{"compound": "BO3Sb", "space_group": "No. 2", "system": "121Sb Mössbauer effect", "method": "r2SCAN+rVV10", "δ(Sb) relative to InSb [mm/s]": -4.87, "Sb quadrupole interaction eQV_zz [mm/s]": 15.70, "electric field gradient Vzz at Sb [×10²¹ V/m²]": -35.8, "(Vxx − Vyy)/Vzz at the Sb site": 0.14}